Relaxed structures from a DFT study of the aqueous cleavage of the Si-Br bond of Si(SiH3)3-Br (a cluster model of silicon after a halogen's etch) by water; 6 further explicit waters

They can include metastable forms and fragments. Learned potentials proposed many of the starting structures.

The reactants' complex (1 Br, 23 H, 7 O and 4 Si atoms, singlet), relaxed in B3LYP-D4 in a continuum of water:
35
pbc="F F F"
Si -2.438 1.978 -2.452
Si -0.255 1.968 -1.59
Si -0.091 1.667 0.729
Si 1.431 1.03 -2.924
Br 0.397 4.234 -1.701
O -0.952 -2.562 1.728
O -3.029 -1.108 0.516
O 2.53 -0.207 3.072
O 0.098 -1.191 3.829
O 2.94 -0.639 0.418
O -1.177 -0.642 -1.464
O 0.827 -2.1 -0.376
H -3.405 1.673 -1.366
H -2.765 3.312 -3.017
H -2.583 0.961 -3.526
H 1.231 2.17 1.178
H -1.151 2.492 1.369
H -0.253 0.26 1.152
H 1.218 -0.408 -3.219
H 1.494 1.782 -4.204
H 2.73 1.191 -2.217
H -0.286 -2.467 1.01
H -1.735 -2.072 1.387
H -2.44 -0.875 -0.242
H -3.198 -0.267 0.968
H 1.652 -0.571 3.355
H 3.184 -0.667 3.619
H -0.313 -1.674 3.064
H -0.501 -0.45 4.007
H 3.05 0.225 -0.007
H 2.808 -0.447 1.383
H -0.428 -1.193 -1.118
H -1.379 -1.012 -2.337
H 1.17 -2.839 -0.901
H 1.618 -1.553 -0.12

The products' complex (1 Br, 23 H, 7 O and 4 Si atoms, singlet), relaxed in B3LYP-D4 in a continuum of water:
35
pbc="F F F"
Si 0.921 1.059 2.406
Si 1.994 -0.357 0.861
Si 3.638 0.882 -0.279
Si 3.03 -2.112 2.034
Br 1.001 0.122 -3.15
O -2.962 -2.288 -1.644
O 0.015 2.732 -1.359
O -2.41 1.859 -1.109
O -2.746 0.716 1.156
O 0.86 -1.047 -0.172
O -1.62 -1.7 0.678
O -2.328 0.046 -2.88
H -0.102 0.324 3.196
H 1.937 1.607 3.344
H 0.256 2.197 1.716
H 3.097 2.126 -0.881
H 4.656 1.264 0.739
H 4.311 0.078 -1.332
H 3.962 -1.555 3.051
H 3.8 -2.99 1.113
H 2.013 -2.945 2.732
H -3.91 -2.361 -1.456
H -2.533 -2.154 -0.764
H 0.509 2.766 -0.524
H -1.463 2.24 -1.134
H -2.423 1.107 -1.831
H -2.554 1.411 -0.193
H 0.435 2.005 -1.877
H -2.369 -0.198 1.061
H 0.846 -0.726 -1.111
H -0.693 -1.506 0.384
H -3.687 0.592 1.354
H -1.543 -2.354 1.39
H -2.577 -0.823 -2.464
H -1.363 -0.019 -3.056

An intermediate (1 Br, 23 H, 7 O and 4 Si atoms, singlet), relaxed in B3LYP-D4 in a continuum of water:
35
pbc="F F F"
Si -2.903 1.445 -1.275
Si -0.632 1.828 -0.867
Si -0.087 3.523 0.652
Si 0.836 1.472 -2.653
Br -1.244 4.157 -2.483
O -0.621 -2.923 1.791
O -0.209 -2.467 -0.861
O -1.703 -0.444 2.082
O 2.573 -2.199 -1.18
O 1.63 -1.825 2.937
O -0.26 0.332 0.106
O 2.07 -0.275 0.751
H -3.168 1.283 -2.726
H -3.333 0.183 -0.601
H -3.748 2.541 -0.738
H -1.263 4.369 0.978
H 0.387 2.913 1.931
H 1.009 4.386 0.144
H 1.815 2.581 -2.781
H 1.613 0.216 -2.438
H 0.096 1.319 -3.931
H -1.008 -3.789 1.987
H -0.473 -2.891 0.808
H -0.417 -1.518 -0.774
H 0.761 -2.473 -1.015
H -2.646 -0.414 1.858
H -1.458 -1.403 2.073
H 3.196 -2.922 -1.006
H 2.833 -1.835 -2.042
H 2.349 -0.937 0.076
H 1.345 -1.322 3.716
H -0.865 0.073 0.893
H 0.742 0.1 0.381
H 1.966 -0.797 1.591
H 0.817 -2.283 2.616
